DFT results

With r2SCAN, we obtain for tetragonal Mg2TiPt9 [#123] an average Bader volume per Mg atom of 4.9 Å³, an average Bader volume per Ti atom of 8.6 Å³ and an average Bader volume per Pt atom of 18.1 Å³.
Calculations on Sr5In2P6 [Pbam] with r²SCAN+rVV10 yield an average Bader volume per Sr atom of 19.2 Å³, an average Bader volume per In atom of 21.7 Å³ and an average Bader volume per P atom of 33.6 Å³.
With r2SCAN, we obtain for orthorhombic Cd(HF2)2 [#70] an average Bader volume per Cd atom of 13.3 Å³, an average Bader volume per H atom of 0.8 Å³ and an average Bader volume per F atom of 14.1 Å³.
Calculations on tetragonal Ta2CrRu5B2 [#127] with r2SCAN yield an average Bader volume per Ta atom of 12.8 Å³, an average Bader volume per Cr atom of 9.9 Å³, an average Bader volume per Ru atom of 15.4 Å³ and an average Bader volume per B atom of 7.1 Å³.
Calculations on rhombohedral YScMg2Ag4 [#166] with r2SCAN yield an average Bader volume per Y atom of 15.9 Å³, an average Bader volume per Sc atom of 12.0 Å³, an average Bader volume per Mg atom of 6.9 Å³ and an average Bader volume per Ag atom of 29.6 Å³.
Calculations on C30H22F10N2O4 [P-1] with r²SCAN+rVV10 yield an average Bader volume per C atom of 8.7 Å³, an average Bader volume per H atom of 5.9 Å³, an average Bader volume per O atom of 17.1 Å³, an average Bader volume per N atom of 13.5 Å³ and an average Bader volume per F atom of 15.8 Å³.
Calculations on orthorhombic Zr3OsCu [#63] with r2SCAN yield an average Bader volume per Zr atom of 16.1 Å³, an average Bader volume per Os atom of 26.9 Å³ and an average Bader volume per Cu atom of 16.8 Å³.
With r2SCAN, we obtain for hexagonal Sc2CrAl3 [#194] an average Bader volume per Sc atom of 12.8 Å³, an average Bader volume per Cr atom of 20.5 Å³ and an average Bader volume per Al atom of 20.6 Å³.
With r2SCAN, we obtain for hexagonal Mg2Ga [#189] an average Bader volume per Mg atom of 7.7 Å³ and an average Bader volume per Ga atom of 43.9 Å³.
With r2SCAN, we obtain for tetragonal CeAgNSe [#129] an average Bader volume per Ag atom of 18.5 Å³, an average Bader volume per Ce atom of 18.0 Å³, an average Bader volume per N atom of 12.7 Å³ and an average Bader volume per Se atom of 26.6 Å³.
With r2SCAN, we obtain for monoclinic SrLa2PtO6 [#14] an average Bader volume per Sr atom of 15.2 Å³, an average Bader volume per La atom of 18.8 Å³, an average Bader volume per Pt atom of 12.5 Å³ and an average Bader volume per O atom of 13.5 Å³.
With r²SCAN+U, we obtain for BiFeO3 [Pm] an average Bader volume per Bi atom of 19.1 Å³, an average Bader volume per Fe atom of 8.6 Å³ and an average Bader volume per O atom of 13.4 Å³.
With r²SCAN+rVV10, we obtain for monoclinic C18H12 [#14] an average Bader volume per C atom of 11.2 Å³ and an average Bader volume per H atom of 6.5 Å³.
Calculations on hexagonal SnNb3S6 [#193] with r2SCAN yield an average Bader volume per Sn atom of 24.2 Å³, an average Bader volume per Nb atom of 13.1 Å³ and an average Bader volume per S atom of 24.6 Å³.
Calculations on Sr2RhGa2 [C2/m] with r2SCAN yield an average Bader volume per Sr atom of 21.4 Å³, an average Bader volume per Rh atom of 27.8 Å³ and an average Bader volume per Ga atom of 28.9 Å³.
With r2SCAN, we obtain for tetragonal La2PdAu3Zn4 [#115] an average Bader volume per La atom of 22.7 Å³, an average Bader volume per Pd atom of 21.3 Å³, an average Bader volume per Au atom of 26.0 Å³ and an average Bader volume per Zn atom of 14.8 Å³.